Simulation summary

Be2Si2Bi3Sb (space group C2) by DFT (LDA) -> cell volume per atom 25.3 Å3/atom